DFT results

crystal; space group; theory; density of states within about 0.4 eV of the Fermi level [states/eV per atom]
Al₉Ni₂Sr; P6/mmm, hexagonal; DFT-LDA; 0.349